Simulation summary

Sc5SiSe4S (C2/m) by DFT (PBEsol) => formation energy per atom -1.61 eV atom⁻¹